DFT results

compound; symmetry; theory; result
TiMn2Al5; I4/mmm; r2SCAN; "volumetric mass density 4.18 g/cm3; decomposition energy ΔE_d (compound minus competing phases) -8 meV atom⁻¹; cohesive energy per atom 4.03 eV atom⁻¹; DOS at the Fermi level 0.28 per eV per atom"
ReTa2SeS5; Cm; r2SCAN; ΔE_f -1.0 eV atom⁻¹